Simulation summary

1. the gas-phase dissociative ionization e⁻ + Si2H5Cl → SiH2ClSiH2⁺ (rearranged) + H + 2 e⁻, parent molecule: chlorodisilane: PBE0-D3(BJ)//ωB97X-D3(BJ) (remark: not checked against measurements) thermodynamic threshold energy at 0 K 10.86 eV
2. gas-phase ion-pair formation e⁻ + AlH2(NEtMe2) → AlH(NEtMe2)⁺ + H⁻ + e⁻: r2SCAN-D4//ωB97X-D3(BJ) (remark: not checked against measurements) thermodynamic threshold energy at 0 K 7.93 eV
3. dissociative electron attachment to gas-phase MoOCl3 yielding O⁻ and MoCl3: ωB97M-V//ωB97X-D3(BJ) (remark: not checked against measurements; unsure, as CCSD(T) disagrees) thermodynamic threshold energy at 0 K 4.34 eV
4. gas-phase ion-pair formation e⁻ + Ti(NH2)(NMe2) → Ti(NMe2)⁺ + NH2⁻ + e⁻: ωB97M-V//ωB97X-D3(BJ) (remark: not checked against measurements; a structure keeps a stray imaginary mode) thermodynamic threshold energy at 0 K 9.19 eV
5. BI(g) + e⁻ → B⁻(g) + I(g): CCSD(T)//ωB97X-D3(BJ) (remark: not checked against measurements) thermodynamic threshold energy at 0 K 3.10 eV
6. gas-phase dissociative ionization e⁻ + GaMe2(OEt) → GaMe(OEt)⁺ + CH3 + 2 e⁻: ωB97M-V//ωB97X-D3(BJ) (remark: not checked against measurements) thermodynamic threshold energy at 0 K 9.60 eV
7. the gas-phase dissociative electron attachment e⁻ + Hacac → CH3C(O)CHC(CH2)OH⁻ + H, parent molecule: acetylacetone (enol): ωB97M-V//ωB97X-D3(BJ) (remark: not checked against measurements) thermodynamic threshold energy at 0 K 1.83 eV
8. gas-phase dissociative ionization e⁻ + SiMe2I2 → SiMe2I⁺ + I + 2 e⁻: CCSD(T)//ωB97X-D3(BJ) (remark: not checked against measurements) thermodynamic threshold energy at 0 K 9.88 eV
9. gas-phase dissociative ionization e⁻ + AcOMe → CH3OCO + CH3⁺ + 2 e⁻, parent molecule: methyl acetate: CCSD(T)//ωB97X-D3(BJ) thermodynamic threshold energy at 0 K 13.82 eV
10. dissociative electron attachment to gas-phase RhH(CO) yielding H⁻ and Rh(CO): PBE0-D3(BJ)//ωB97X-D3(BJ) (remark: not checked against measurements) thermodynamic threshold energy at 0 K 2.12 eV
11. appearance of Cl⁺ from gaseous Si2HCl5 under electron impact (co-products: SiHCl2SiCl2 + 2 e⁻), parent molecule: pentachlorodisilane: CCSD(T)//ωB97X-D3(BJ) (remark: not checked against measurements) thermodynamic threshold energy at 0 K 17.49 eV
12. the gas-phase dissociative ionization e⁻ + 2-C4F6 → CF3CCCF2 + F⁺ + 2 e⁻, parent molecule: hexafluoro-2-butyne: r2SCAN-D4//ωB97X-D3(BJ) thermodynamic threshold energy at 0 K 22.15 eV
13. the gas-phase dissociative ionization e⁻ + CHFCl2 → CFCl2 + H⁺ + 2 e⁻: ωB97M-V//ωB97X-D3(BJ) thermodynamic threshold energy at 0 K 17.58 eV
14. gas-phase dissociative electron attachment e⁻ + Zn(acac) → Zn + acac⁻, acac: acetylacetonato: PBE0-D3(BJ)//ωB97X-D3(BJ) (remark: not checked against measurements) thermodynamic threshold energy at 0 K -0.98 eV
15. gas-phase dissociative electron attachment e⁻ + SnCl(NMe2)2 → Sn(NMe2)2 + Cl⁻: ωB97M-V//ωB97X-D3(BJ) (remark: not checked against measurements) thermodynamic threshold energy at 0 K -1.32 eV
16. the gas-phase dissociative electron attachment e⁻ + GeCpCl3 → GeCpCl2 + Cl⁻: ωB97M-V//ωB97X-D3(BJ) (remark: not checked against measurements) thermodynamic threshold energy at 0 K 0.36 eV